First-principles data

Compound	Symmetry	System	Functional	Computed band gap [eV]
tetragonal KBaSeBr	P4/mmm	-	DFT-HSE06	3.25
monoclinic Ti2SnPtSe8	P2/m	-	HSE06+D3(BJ)	0.00
tetragonal CsPbBr3	I4/mcm	+1.6% biaxial strain in the (110) plane, other dimensions held	revM06	4.17
Zr3W3Ge2Si	P-62m	-	DFT (LDA)	0.00
trigonal Ga5AlP2Sb4	P3m1	-	r2SCAN50	2.31
Pt2Cu2InSn	I4mm	-	vdW-DF2	0.00
TeS2	C2	+4.5% shear strain between [001] and [010]	HSE06+D3	2.11
cubic VW	Fd-3m	+1.5% biaxial strain in the (111) plane, other dimensions held	r2SCAN+SOC	0.00
hexagonal InBiO2	P63/mmc	-1.2% biaxial strain in the (11-20) plane	DFT-HSE06	0.00
IrSbP	P21/c	-3% biaxial strain in the (001) plane	DFT-PBEsol	0.88
tetragonal YZn2Ge	P4/mmm	+2.4% biaxial strain in the (001) plane	DFT-HSE06	0.00
monoclinic AlNbO4	P2/c	-	revTPSS	3.24
rhombohedral LaNiGe2	R-3m	-	PBEsol+DMFT	0.00
monoclinic CsKWO2F4	Cm	-	ωB97X	9.87
La2AuZnSi2	P-6m2	-	HSEsol	0.00
BaCa2PAs	P4mm	on the lattice of BaCa2PSb	WC	1.27